We ran HSE06 at r2SCAN's lattice on F substituting for N complexed with Sn substituting for Ga in gallium(III) nitride (GaN) (+1 charge state, slightly distorted from Cs to C1 symmetry) and found that its mean distance from F to 2 Ga neighbours (for the defect's F) is 2.034 Å.